Computed values

- polar Pca2_1 Hf0.5Zr0.5O2(001) slab between the (111) faces of two gold electrodes shorted together, 8 cation planes thick, ordered alloy, fcc Au strained to fit the film, abrupt single-domain model, polarization counted from cubic fluorite, polarized from bottom to top, with one O moved from the film's outermost layer into the electrode at the bottom interface, one per 79 Å², neutral cell: r2SCAN+rVV10 (remark: not checked against measurements; an electrode reconstructed) distance from the vacancy to the nearest Zr atom after relaxation 1.98 angstrom, distance from the vacancy to the nearest O atom after relaxation 2.29 angstrom, distance from the vacancy to the nearest Hf atom after relaxation 2.93 angstrom, distance from the vacancy to the nearest Au atom after relaxation 1.81 angstrom, relaxed nearest-neighbour distance from the displaced O to Au 1.98 angstrom
- Pca2_1 ZrO2(001) ferroelectric capacitor with Si-terminated WSi2(001) electrodes under short-circuit boundary conditions, 8 cation planes thick, tetragonal WSi2 strained to fit the film, abrupt single-domain model, polarization counted from cubic fluorite, polarized from bottom to top, with one O moved from the film's outermost layer into the electrode at the bottom interface, one per 53 Å², neutral cell: r2SCAN+rVV10 (remark: not checked against measurements) distance from the vacancy to the nearest Zr atom after relaxation 2.37 angstrom, distance from the vacancy to the nearest W atom after relaxation 2.38 angstrom, distance from the vacancy to the nearest Si atom after relaxation 2.22 angstrom, distance from the vacancy to the nearest O atom after relaxation 2.55 angstrom, relaxed nearest-neighbour distance from the displaced O to W 2.13 angstrom, relaxed nearest-neighbour distance from the displaced O to Si 1.81 angstrom
- a shorted capacitor of polar (Pca21) Hf0.5Zr0.5O2 (001) between Ti-ended TiN(111) electrodes, 8 cation planes thick, ordered alloy, rock-salt TiN strained to fit the film, abrupt single-domain model, polarization counted from cubic fluorite, polarized from bottom to top, with one O vacancy between cation planes 5 and 6 from the bottom, on a site that is threefold in the bulk, one per 79 Å², neutral cell: r2SCAN+rVV10 (remark: not checked against measurements; the film became distorted at an interface) distance from the vacancy to the nearest Zr atom after relaxation 2.03 angstrom, distance from the vacancy to the nearest O atom after relaxation 2.44 angstrom, distance from the vacancy to the nearest Hf atom after relaxation 2.17 angstrom